With ωB97M-V//ωB97X-D3(BJ), we obtain for the gas-phase dissociation AlCl(NMe2) → AlCl + NMe2 (remark: not checked against measurements) a bond dissociation energy (BDE) at 0 K of 1.69 eV.

With B2GP-PLYP-D3(BJ)//ωB97X-D3(BJ), we obtain for the gas-phase dissociation PPhCl2 → PCl2 + Ph (remark: not checked against measurements) a bond dissociation energy (BDE) at 0 K of 3.45 eV.

With CCSD(T)//ωB97X-D3(BJ), we obtain for the dissociation of RhBr3 into RhBr2 and Br in the gas phase (remark: not checked against measurements; a ground state's spin is unsure) a bond dissociation energy (BDE) at 0 K of 1.85 eV.

With r2SCAN-D4//ωB97X-D3(BJ), we obtain for CrO2(OH)2(g) dissociating to CrO2(OH)(g) and OH(g) (remark: not checked against measurements; the double hybrid and the other functionals disagree) a bond dissociation energy (BDE) at 0 K of 3.79 eV.

Calculations on the dissociation of WF4 into WF3 and F in the gas phase with CCSD(T)//ωB97X-D3(BJ) (remark: not checked against measurements; a ground state's spin is unsure) yield a bond dissociation energy (BDE) at 0 K of 5.45 eV.

With B2GP-PLYP-D3(BJ)//ωB97X-D3(BJ), we obtain for the gas-phase dissociation Hmmp → (CH3)2COH + CH2OMe (parent molecule: 1-methoxy-2-methyl-2-propanol) (remark: not checked against measurements) a bond dissociation energy (BDE) at 0 K of 3.43 eV.

Calculations on the dissociation of AlOF2 into AlF2 and O in the gas phase with CCSD(T)//ωB97X-D3(BJ) (remark: not checked against measurements) yield a bond dissociation energy (BDE) at 0 K of 4.55 eV.

Calculations on the dissociation of PtBr2 into PtBr and Br in the gas phase with ωB97M-V//ωB97X-D3(BJ) (remark: not checked against measurements) yield a bond dissociation energy (BDE) at 0 K of 2.75 eV.

With ωB97M-V//ωB97X-D3(BJ), we obtain for the dissociation of GaH3(CO) into GaH2(CO) and H in the gas phase (remark: not checked against measurements) a bond dissociation energy (BDE) at 0 K of 3.26 eV.

With CCSD(T)//ωB97X-D3(BJ), we obtain for GaH(NH3)(g) dissociating to GaH(g) and NH3(g) (remark: not checked against measurements) a bond dissociation energy (BDE) at 0 K of 0.36 eV.

With B2GP-PLYP-D3(BJ)//ωB97X-D3(BJ), we obtain for the gas-phase dissociation WCp(CO)2(NO) → WCp(CO)(NO) + CO (remark: not checked against measurements; a ground state's spin is unsure) a bond dissociation energy (BDE) at 0 K of 2.76 eV.

With CCSD(T)//ωB97X-D3(BJ), we obtain for the dissociation of OsOCl into OsCl and O in the gas phase (remark: not checked against measurements; some of this molecule's thresholds have a large triples correction) a bond dissociation energy (BDE) at 0 K of 6.13 eV.

With ωB97M-V//ωB97X-D3(BJ), we obtain for the gas-phase dissociation ZnEt(vinyl) → Zn(vinyl) + C2H5 (remark: not checked against measurements) a bond dissociation energy (BDE) at 0 K of 2.91 eV.

Calculations on the dissociation of RuF2(NH2) into RuF(NH2) and F in the gas phase with ωB97M-V//ωB97X-D3(BJ) (remark: not checked against measurements; a ground state's spin is unsure) yield a bond dissociation energy (BDE) at 0 K of 3.98 eV.

With B2GP-PLYP-D3(BJ)//ωB97X-D3(BJ), we obtain for the dissociation of CF3CF2CHF2 into CHF2CFCF3 and F in the gas phase (parent molecule: 1,1,1,2,2,3,3-heptafluoropropane) (remark: not checked against measurements) a bond dissociation energy (BDE) at 0 K of 4.87 eV.

With ωB97M-V//ωB97X-D3(BJ), we obtain for the gas-phase dissociation Si(nBu)Cl3 → SiCl3 + nBu (remark: not checked against measurements) a bond dissociation energy (BDE) at 0 K of 3.98 eV.

With ωB97M-V//ωB97X-D3(BJ), we obtain for the gas-phase dissociation BaI → Ba + I (remark: not checked against measurements; the neutral has a lower form) a bond dissociation energy (BDE) at 0 K of 3.05 eV.

With ωB97M-V//ωB97X-D3(BJ), we obtain for the dissociation of SiHF2Cl into SiHFCl and F in the gas phase (remark: not checked against measurements) a bond dissociation energy (BDE) at 0 K of 6.84 eV.

Calculations on the gas-phase dissociation GeMe3(OtBu) → GeMe3 + OtBu with PBE0-D3(BJ)//ωB97X-D3(BJ) (remark: not checked against measurements) yield a bond dissociation energy (BDE) at 0 K of 3.82 eV.

Calculations on the gas-phase dissociation Se(OH)(OiPr) → Se(OH) + OiPr with ωB97M-V//ωB97X-D3(BJ) (remark: not checked against measurements) yield a bond dissociation energy (BDE) at 0 K of 2.46 eV.

With PBE0-D3(BJ)//ωB97X-D3(BJ), we obtain for the gas-phase dissociation Mo(NtBu)Cl2 → MoCl2 + NtBu (remark: not checked against measurements) a bond dissociation energy (BDE) at 0 K of 4.78 eV.

Calculations on the gas-phase dissociation ScH(OMe)2 → Sc(OMe)2 + H with CCSD(T)//ωB97X-D3(BJ) (remark: not checked against measurements) yield a bond dissociation energy (BDE) at 0 K of 3.10 eV.

With ωB97M-V//ωB97X-D3(BJ), we obtain for the dissociation of OsOCl4 into OsOCl3 and Cl in the gas phase (remark: not checked against measurements) a bond dissociation energy (BDE) at 0 K of 2.23 eV.

With PBE0-D3(BJ)//ωB97X-D3(BJ), we obtain for the dissociation of SnF3I into SnF3 and I in the gas phase (remark: not checked against measurements) a bond dissociation energy (BDE) at 0 K of 2.46 eV.

With PBE0-D3(BJ)//ωB97X-D3(BJ), we obtain for the gas-phase dissociation ZrCl3(acac) → ZrCl3 + acac (acac: acetylacetonato) (remark: not checked against measurements) a bond dissociation energy (BDE) at 0 K of 5.07 eV.

With CCSD(T)//ωB97X-D3(BJ), we obtain for the reaction NbH(g) → Nb(g) + H(g) (remark: not checked against measurements) a bond dissociation energy (BDE) at 0 K of 2.69 eV.

With ωB97M-V//ωB97X-D3(BJ), we obtain for the gas-phase dissociation SiCl(OMe) → SiCl + OCH3 (remark: not checked against measurements) a bond dissociation energy (BDE) at 0 K of 4.82 eV.

With r2SCAN-D4//ωB97X-D3(BJ), we obtain for the gas-phase dissociation NbF4(NHMe) → NbF4 + NHMe (remark: not checked against measurements) a bond dissociation energy (BDE) at 0 K of 3.30 eV.

Calculations on the dissociation of ReOCl into ReO and Cl in the gas phase with r2SCAN-D4//ωB97X-D3(BJ) (remark: not checked against measurements; a ground state's spin is unsure; lacks the spin-orbit correction) yield a bond dissociation energy (BDE) at 0 K of 4.88 eV.

With CCSD(T)//ωB97X-D3(BJ), we obtain for the reaction NbBr(g) → Nb(g) + Br(g) (remark: not checked against measurements; includes a large, rough spin-orbit shift) a bond dissociation energy (BDE) at 0 K of 3.89 eV.

With CCSD(T)//ωB97X-D3(BJ), we obtain for the gas-phase dissociation NiBr → Ni + Br (remark: not checked against measurements; includes a large, rough spin-orbit shift) a bond dissociation energy (BDE) at 0 K of 3.38 eV.

Calculations on the gas-phase dissociation Se(SiMe3)Cl → SeCl + SiMe3 with CCSD(T)//ωB97X-D3(BJ) (remark: not checked against measurements) yield a bond dissociation energy (BDE) at 0 K of 3.38 eV.